Simulation summary

1. Ni1 Pd1 [P4/nmm], superlattice, 2/2 stacking: MACE-MPA-0 (machine-learned potential) isotropic shear modulus μ (Hill approximation) 69.80 GPa, Hill-averaged Young's modulus 185.4 GPa, Poisson's ratio ν_H in the Hill approximation 0.328, speed of sound (longitudinal, polycrystalline) 5.138 km/s, aggregate shear-wave velocity V_S 2.599 km/s, Debye temperature Θ_D from the average sound velocity 366.4 K
2. cubic strontium zirconium trioxide [Pm-3m]: DFT (PBE) formation enthalpy -3.26 eV atom⁻¹; vs measured: SrZrO3 (Pnma): formation enthalpy = -1778.2 kJ/mol (298 K)